DFT results

## thallium(I) phosphate (space group P6₃), gap: HSE06, wavelength: 193, period: 100, width: 30, height: 150
r²SCAN with the gap of HSE06, with independent particles results
film n at 193 nm: 1.85
extinction coefficient κ of the film at a wavelength of 193 nm: 1.32

## In1 O6 Sb3 (space group P2₁/c), gap: own, wavelength: 193, period: 100, width: 30, height: 150
r²SCAN+rVV10, with independent particles results
film n at 193 nm: 2.21
extinction coefficient κ of the film at a wavelength of 193 nm: 1.17

## CaIn2S4 (space group Cccm), gap: HSE06, wavelength: 193, period: 100, width: 30, height: 150
r²SCAN with the gap of HSE06, with independent particles results
film n at 193 nm: 2.63
extinction coefficient κ of the film at a wavelength of 193 nm: 1.76

## Li3Se4 (space group C2), gap: own, wavelength: 193, period: 100, width: 30, height: 150
r²SCAN+rVV10, with independent particles results
film n at 193 nm: 2.31
extinction coefficient κ of the film at a wavelength of 193 nm: 1.33

## Hf1 Mg3 N5 Ta1 (space group P-1), gap: HSE06, wavelength: 193, period: 100, width: 30, height: 150
r²SCAN with the gap of HSE06, with independent particles results
film n at 193 nm: 2.38
extinction coefficient κ of the film at a wavelength of 193 nm: 1.16

## Cd1 O6 Pt3 (space group Cmmm), gap: HSE06, wavelength: 193, period: 100, width: 30, height: 150
r²SCAN with the gap of HSE06, with independent particles results
film n at 193 nm: 2.09
extinction coefficient κ of the film at a wavelength of 193 nm: 1.48

## Pd6Ga2O9 (space group F222), gap: own, wavelength: 193, period: 100, width: 30, height: 150
r²SCAN with the gap of VASP's r²SCAN, with independent particles results
film n at 193 nm: 1.70
extinction coefficient κ of the film at a wavelength of 193 nm: 1.59

## Ba1 Os2 Si2 (space group Fddd), gap: HSE06, wavelength: 193, period: 100, width: 30, height: 150
r²SCAN, with independent particles results
film n at 193 nm: 2.09
extinction coefficient κ of the film at a wavelength of 193 nm: 1.91

## Y2AsBr2 (space group R-3m), gap: HSE06, wavelength: 193, period: 100, width: 30, height: 150
r²SCAN, with independent particles results
film n at 193 nm: 2.35
extinction coefficient κ of the film at a wavelength of 193 nm: 1.21

## Ga1 Nb1 O12 Sb1 Sc1 Ti2 (space group Cm), gap: G0W0, wavelength: 193, period: 100, width: 30, height: 150
r²SCAN with the gap of G0W0@r²SCAN, with independent particles results
film n at 193 nm: 2.40
extinction coefficient κ of the film at a wavelength of 193 nm: 1.29

## ReB3 (space group P-6m2), gap: HSE06, wavelength: 193, period: 100, width: 30, height: 150
PBEsol, with independent particles results
film n at 193 nm: 2.32
extinction coefficient κ of the film at a wavelength of 193 nm: 1.65

## Li3PS4 (space group Pna21), gap: HSE06, wavelength: 193, period: 100, width: 30, height: 150
r²SCAN with the gap of HSE06, with independent particles results
film n at 193 nm: 2.40
extinction coefficient κ of the film at a wavelength of 193 nm: 0.88